monoclinic Cu₂SnO₃ [Cc]; PBE+D3(BJ); computed lowest direct bandgap 0.353 eV